Simulation summary

Crystal & System & Theory & Remark & Result \\
\hline
HBr-mediated Al–O bond scission in the Al$_{2}$O$_{3}$ model cluster Al(OH)$_{2}$(H$_{2}$O)-OAl(OH)$_{2}$(H$_{2}$O) in water & 3 further explicit waters, etchant at 1 mol/L, its parts already together, direct path with no adduct & PBE0-D3(BJ)/SMD//B3LYP-D4 & this method missed its lab check; the metal has fewer neighbors than in many solids, so may react far more easily than its film; the metal may hold too few waters; ωB97M-V's barriers on metals are below measured ones; forms with a further bridge, which can be much lower, were left out & activation free energy at 25 °C (largest rise from the reactants or any earlier minimum) 59.4 kJ/mol; log10 of the per-bond transition state theory rate in s⁻¹ at 25 °C with 1 M preformed etchant complex 2.4 \\
Hf_In near the a-HfO$_{2}$/a-In$_{2}$O$_{3}$ interface & 1.6 Å into the amorphous In2O3 from interface 1, at a site bonded to 6 O & TASK & one site in one model; shallow levels aren't counted & stable defect charge from VBM to CBM of amorphous In$_{2}$O$_{3}$ 1 e \\